According to PBEsol, the point defect In_Al (site 3 of 4) in intermetallic Ag2Cu3Al2 [P3m1] (In doping level: 25%) has an average DOS within approximately ±0.4 eV of the Fermi level of 0.247 states/eV per atom. According to r2SCAN+rVV10, ordered TiSbTe0.5Se0.5 [Imm2] has a calculated bandgap energy of 0.00 eV. According to r2SCAN+rVV10, Sn substituting for Sb in Ti3Sb [Pm-3n] (1 in 8) (remark: doubtful: it includes the strain energy of another functional's geometry) has a substitutional energy of 0.39 eV. According to HSE06, the point defect Cu_Ir (next to 12 Ir) in intermetallic Ir3Rh [P4/mmm] (substitution level 1/24) has a substitutional energy of 0.58 eV. At the HSEsol level, the potassium zirconium telluride KZrTe2 [R3m] shows an average DOS within approximately ±0.4 eV of the Fermi level of 0.421 states/eV per atom. At the r2SCAN level, intermetallic FeCoPd2Ni5 [Cm] shows a cell volume per atom of 11.8 Å³ per atom. At the r2SCAN level, intermetallic Eu2Zn3In [Cm] shows a cell volume per atom of 23.4 Å³ per atom. At the PBEsol level, the point defect Cu_Si (6-fold site) in BaSi4O9 [P-6c2] (substitution level 1/8) shows a net spin magnetisation per cell of 1 μB and a largest on-site spin moment of 0.519 μB. At the HSE06+D3(BJ) level, a sheet of VOF3 [P21/c] (2 layers) shows an IP of 11.33 eV. According to HSE06, the point defect La_Zr in zirconium tungsten molybdenum sulfide ZrWMo2S8 [P3m1] (substitution level 1/4) (remark: doubtful: it includes the strain energy of another functional's geometry) has a substitutional energy of 2.46 eV. According to r2SCAN+rVV10, a vanadium dopant on a Nb site (site 2 of 3) in niobium tungsten sulfide Nb3WS8 [Cm] (substitution level 1/9) (remark: doubtful) has a net spin magnetisation per cell of 2.842 μB. At the HSE06 level, the (110) surface of Bi2Pd [Fm-3m] (11.9 Å film) (remark: doubtful: it includes the strain energy of another functional's geometry) shows a surface energy per unit area of 0.52 J m-2. According to BEEF-vdW, an intermetallic ScRu3Sn2(10-10) slab [P-3m1] (slab thickness = 7.8 Å) (remark: doubtful: it includes the strain energy of another functional's geometry) has a surface energy per unit area of 1.94 J m-2. At the PBEsol level, a neutral Rh vacancy in Mo2RhNi [Pmmm] (32-atom cell) shows an average DOS within approximately ±0.4 eV of the Fermi level of 0.848 states/eV per atom. At the LDA level, Li substituting for Cu in ZrCuGaGe [P4/nmm] (1 in 8) shows an average DOS within approximately ±0.4 eV of the Fermi level of 0.496 states/eV per atom. According to r2SCAN, Ir substituting for Mg in rock-salt MgSe [Fm-3m] (1 in 16) has a net spin magnetisation per cell of 0.999 μB and a largest on-site spin moment of 0.599 μB.